According to LAK, CaC2-type barium peroxide(001) (6.8 Å thick film) (remark: doubtful: it includes the strain energy of another functional's geometry) has a surface energy of 0.38 J/m2. At the GGA-PBEsol level, the (100) surface of theta-Al2O3 (C2/m) (22.9 Å film) shows a surface energy of 0.76 J/m2. Experimentally, Al2O3 (phase not stated) has a mean surface energy of 0.905 J/m² (polycrystal). At the PBE+D3(BJ) level, InGaO₃(0001) (R3̄) (18.8 Å thick film) (remark: doubtful: it includes the strain energy of another functional's geometry) shows a surface energy of 1.42 J/m2. At the EAM (force field) level, nickel(001) (6.9 Å thick film) shows a surface energy of 1.87 J/m2. In the lab, Ni (Fm-3m) shows a mean surface energy of 2.385 J/m² (high temperature, printed temperature unit doubtful). According to GGA-PBE, the (001) surface of Sc2Pt (Pnma) (16.5 Å film) has a surface energy of 1.25 J/m2. At the PBE+D3 level, ordered Ga₁.₅Al₀.₅S₃(010) (Cm) (7.3 Å thick film) (remark: doubtful: it includes the strain energy of another functional's geometry) shows a surface energy of 0.55 J/m2. At the GGA-PBEsol level, the (11-20) surface of GaAlAs2 (P3m1) (10.0 Å film) shows a surface energy of 0.67 J/m2. At the PET-MAD-S 1.6 (machine-learned potential) level, ruthenium metal(0001) (4.2 Å thick film) shows a surface energy of 2.66 J/m2. At the GGA-PBEsol level, chalcopyrite cadmium germanium arsenide(110) (I4̄2d) (8.4 Å thick film) shows a surface energy of 0.57 J/m2. According to r²SCAN, PtSTe(112̄0) (P3m1) (5.8 Å thick film) (remark: doubtful: it includes the strain energy of another functional's geometry) has a surface energy of 0.85 J/m2. At the GGA-PBE level, Ga₃ScAl₂N₆(101̄0) (P31m) (9.7 Å thick film) (remark: doubtful: it includes the strain energy of another functional's geometry) shows a surface energy of 2.04 J/m2. At the GGA-PBEsol level, NiHgAl₄(112̄0) (R3̄m) (4.1 Å thick film) shows a surface energy of 1.23 J/m2. At the PET-OMat-S (machine-learned potential) level, the (11-20) surface of MgPbSSe (R3m) (6.1 Å film) shows a surface energy of 0.52 J/m2. According to PBE+D3, InGaPSb(112̄0) (R3m) (6.4 Å thick film) (remark: doubtful: it includes the strain energy of another functional's geometry) has a surface energy of 0.48 J/m2. According to LDA, HfZr₂S₆(112̄0) (P3̄m1) (9.4 Å thick film) (remark: doubtful: it includes the strain energy of another functional's geometry) has a surface energy of 0.32 J/m2. According to GGA-PBE, PtPdSi₂(100) (Pmn2₁) (7.1 Å thick film) has a surface energy of 1.38 J/m2.